Computed values

pristine monoclinic ZrO2(-111), surface Zr atom (bonded to 6 O, and to P of the adsorbate; 1.1 Å below the adsorbate-free surface's top heavy atom) beside intact adsorbed PH3, 0.75 nm⁻² coverage by HSE06 ΔSCF on r2SCAN+rVV10 geometries (remark: its lab check passed, but had no case like this; less sure for a transition metal in a compound) => core-level Zr 3d5/2 binding-energy shift (relative to the substrate's own line) 0.13 eV